Calculated properties

We ran r²SCAN on r²SCAN+rVV10 geometries on a surface N atom (bonded to H and Si, and to Si of the adsorbate; 0.1 Å below the adsorbate-free surface's top heavy atom) beside the adsorbed product of the step N-H* + N-SiHCl2* → (N)2SiHCl* + HCl (earlier: SiHCl3 binds at N-H and loses Cl as HCl) on NH2/NH-terminated β-Si3N4(0001) with 6.0 NH2 nm⁻² and 6.0 NH nm⁻² (surface coverage 0.67 nm⁻²) (remark: the product may have lower forms) and found that its N Bader charge (ground state) is -1.99 e and its Bader atomic charge q(N) in the core-hole final state, hole charge counted is -1.58 e.